Calculations on the (0001) face of corundum-type In₂O₃ (thickness t = 7.3 Å) with LDA yield a surface energy of 1.37 J/m2. With PBE, we obtain for Zr_Ta in TaV₄Cr (F4̄3m) (1-in-4 replacement) a density of states within about 0.4 eV of the Fermi level of 0.843 states/eV per atom. With PBE, we obtain for the (11-20) surface of BaSrF4 (R-3m) (8.6 Å film) an electron affinity of 0.96 eV. With HSEsol, we obtain for Va_W⁰ in WMoS₂Se₂ (P6̄m2) (24-atom supercell) (remark: doubtful: the step to a band edge, which was taken from another method's bands, may not hold here) a computed gap between filled and empty levels of 0.200 eV. With PBEsol, we obtain for the (110) face of D1a MoNi₄ (thickness t = 4.1 Å) a work function of 4.72 eV. With PBE, we obtain for Va_Ag⁰ in Ag₂VAlO₄ (P3̄m1) (supercell size: 32 atoms, reference: pure elements) a formation energy of -0.34 eV. With PBE+D3(BJ), we obtain for a two-dimensional (2D) nanosheet of ReVS₃Te (Pmn2₁) (2-layer stack) (remark: doubtful) a work function of 3.78 eV. With PBE0@PBE, we obtain for Oᵢ⁰ in spinel LiZnNbO₄ (28-atom supercell) a computed widest gap near the Fermi level of 5.205 eV and a computed gap between filled and empty levels of 5.205 eV. Calculations on Y₂Lu₂S₅O (C2) with r²SCAN yield a mean electron effective mass of 0.85 m_e. Calculations on In_Ga in GaAl₃N₄ (P3m1) (1-in-4 replacement) with PBEsol yield a lattice constant a of 3.151 Å, a lattice constant c of 10.16 Å, a mean distance from the doped site to its 4 nearest neighbours of 2.084 Å and a change in volume per atom of 2.172 %. Calculations on Oᵢ⁰ in ZrTiSi₄ (P2/c) (36-atom supercell) with r²SCAN yield a density of states within about 0.4 eV of the Fermi level of 0.306 states/eV per atom. Calculations on Va_Fe⁰ in C16 Zr₂Fe (24-atom supercell) with PBEsol yield a density of states within about 0.4 eV of the Fermi level of 1.176 states/eV per atom. With PBEsol, we obtain for the (001) face of Ta₂NbC₃ (I4/mmm) (thickness t = 20.0 Å) a mean distance to the nearest neighbour of 2.181 Å, a distance between the film's outermost nuclei of 17.93 Å and a shortest distance between two atoms of 2.069 Å. Calculations on Cu_Pd (next to 4 Co, 4 Pd and 4 Pt) in MnCoPd₃Pt₃ (P4̄m2) (with 16.7% copper) with revPBE yield a density of states within about 0.4 eV of the Fermi level of 1.022 states/eV per atom, a spin polarisation near the Fermi level of -28.90 %, a net spin moment of the cell of 14.66 μB and a largest spin moment on one atom of 3.830 μB. With PBE, we obtain for LiAg₂Cu₂Cl₅ (Cm) a mean electron effective mass of 0.38 m_e. Calculations on a neutral Ga vacancy in ScGaAlN3 (P3m1) (24-atom cell, from the pure elements) with r2SCAN+rVV10 (remark: doubtful: it includes the strain energy of another functional's geometry) yield a formation energy of 6.29 eV. Calculations on the (112̄0) face of CuPt-type InGaAs₂ (thickness t = 8.3 Å) with PBE+D3(BJ) yield an electron affinity of 3.89 eV. With AM05, we obtain for Ga₄Al₄N₄As₃P (R3m) (remark: doubtful: it includes the strain energy of another functional's geometry) a formation energy of -0.30 eV/atom. Calculations on Ga₂PAs (C2/m) with PBEsol yield a volume of 21.5 Å³/atom. Calculations on MgZnSi2P4 (P21) with r²SCAN (remark: doubtful: it includes the strain energy of another functional's geometry) yield a formation energy of -0.45 eV/atom. With LDA, we obtain for Ni_Rh in Ru₃RhAl₄ (Im3̄m) (1-in-4 replacement) a substitution energy of 0.69 eV. With PBEsol, we obtain for a neutral Cd-on-Zn antisite (site 2 of 2) in CdZnO2 (P3m1) (32-atom cell, from the pure elements) a formation energy of 0.87 eV. With HSE06@PBE, we obtain for the (100) face of InGaAl₂N₄ (I4̄) (thickness t = 4.6 Å) an electron affinity of 4.00 eV. Calculations on rock-salt YSb with optB88-vdW yield a density of states within about 0.2 eV of the Fermi level of 0.139 states/eV per atom. With TPSS, we obtain for B substituting for Si (site 1 of 3) in WSiC2 (P3m1) (16.7% B) a density of states within about 0.4 eV of the Fermi level of 0.332 states/eV per atom. With PBEsol, we obtain for Va_Mn⁰ in Cs₂MnF₆ (Fm3̄m) (36-atom supercell) a mean outward shift of the defect site's first shell of neighbours of -0.008 Å and a largest shift of a host atom of 1.037 Å. In the lab, Zr (α (hcp), P63/mmc) shows a mean surface energy of 1.9 J/m². Calculations on the (001) face of fcc Zr (thickness t = 8.9 Å) with MACE-MPA-0 (machine-learned potential) yield a surface energy of 1.35 J/m2. Calculations on the (100) face of TaSiAs (P4/nmm) (thickness t = 3.5 Å) with PET-OMat-S (machine-learned potential) yield a surface energy of 1.45 J/m2. Calculations on the (001) face of Mn₂Ru₃ (Immm) (thickness t = 13.3 Å) with PBE (remark: not the ground state) yield a work function of 4.29 eV. Calculations on Va_Zn⁰ (site 1 of 2) in MgBeZn₂S₄ (R3m) (supercell size: 32 atoms, reference: pure elements) with PBEsol yield a formation energy of 4.11 eV. Calculations on ZrTi₂N₃ (Immm) with MACE-MPA-0 (machine-learned potential) yield a lowest optical phonon at the zone centre (negative if imaginary) of 138.4 cm⁻¹. Calculations on InAl₃PAs₃ (Pm) with HSE06@PBE yield a computed band gap of 1.84 eV.